Computed values

We ran r2SCAN+rVV10 on monoclinic C2H12O4S (#14) and found that its hole mass (along b) is 7.2 m_e, its hole mass (along c) is 10 m_e and its hole mass (normal to the bc plane) is 18 m_e.
When Ca3Ir2As3 (Cmcm) is calculated with DFT (r2SCAN), the permittivity at 633 nm (ε1) is 1.7 and the permittivity at 633 nm (ε2) is 12.
We ran r2SCAN with spin–orbit coupling on KSbCl6 (C2/c) and found that its valence spin splitting is 0.00 meV, its valence spin splitting coefficient α is 0.00 eV Å, its conduction spin splitting is 0.00 meV and its conduction spin splitting coefficient α is 0.00 eV Å.
We ran r2SCAN+rVV10 on monoclinic CsVOCl4 (#5) and found that its electrons per atom (filled shells, Cs 5p) is 6.0, its band centre from the valence band top (filled shells, Cs 5p) is -6.03 eV, its electrons per atom (filled shells, V 3d) is 3.1, its band centre from the valence band top (filled shells, V 3d) is -3.38 eV, its electrons per atom (filled shells, O 2p) is 4.4 and its band centre from the valence band top (filled shells, O 2p) is -3.45 eV.